Within LAK on r²SCAN geometries, a Ga atom (bonded to 4 O; to 5 O without the defect; 3.12 Å from the defect) at an O vacancy (charge +2; the missing O was bonded to 1 In, 1 Ga and 1 Zn; nearest metals Zn at 2.1 Å, In at 2.5 Å, Ga at 3.0 Å, Ga at 3.1 Å and Ga at 3.5 Å) in amorphous InGaZnO₄ quenched at 270 K/ps (remark: such values missed their lab check; a learned potential made the glass; the sign means little, as η is near 1) is found to have a quadrupole coupling C_Q of ⁷¹Ga of -19.6 MHz.